At the SCAN0 level, Sn (tin) in P4₃2₁2 (remark: doubtful) shows a median energy of the optical transitions of 2.562 eV.
At the r²SCAN level, Ba₂Al(010) in C2/m (t_film = 9.1 Å) shows a mean distance to the nearest neighbour of 3.205 Å, a distance between the film's outermost nuclei of 6.054 Å and a shortest distance between two atoms of 2.668 Å.
At the r²SCAN level, the (11-20) surface of LiMgH3 in R-3 (7.4 Å film) shows a surface energy of 0.63 J/m².
According to DD-r2SCANH, NaHF₂ (sodium bifluoride) in Pnnm has a calculated band gap of 13.78 eV.
At the BEEF-vdW level, a Sn dopant on a Sb site (next to 3 Hf and 2 Mo) in HfMoSb₄ in Cm (on 1 of 32 sublattice sites) (remark: doubtful: it includes the strain energy of another functional's geometry) shows a substitution energy of 0.49 eV.
According to r²SCAN, a neutral Al interstitial in LaRuPd₂Al₄ in R3̄m (32-atom host supercell) has a largest shift of a host atom of 1.955 Å.
At the r²SCAN level, the neutral Hg vacancy (site 2 of 2) in Cd₄Hg₂SSe₅ in R3 (24-atom host supercell) (remark: doubtful: the moment doesn't fit the electron count, so bands are partly filled on this k-mesh) shows a net spin moment of the cell of 1.478 μB and a largest spin moment on one atom of 0.214 μB.
At the SevenNet-0 (machine-learned potential) level, Be₄Fe₃RuSi₄ in Imm2 shows a volume of 10.3 Å³ per atom.
At the r²SCAN level, VNi₅As in P4/mmm shows a magnetic moment of 0.20 μB per atom.
At the PBEsol level, LaIrSb in P6̄2m shows a bulk modulus of 118 GPa.
According to WC, LaPd₄Ge₂ in P4₂/mnm has a calculated band gap of 0.00 eV.
At the HSE06 level, a neutral S vacancy (site 1 of 3) in Zn6S3SeTe2 in Cm (24-atom cell) shows a calculated widest gap near the Fermi level of 1.958 eV and a calculated gap between filled and empty levels of 1.958 eV.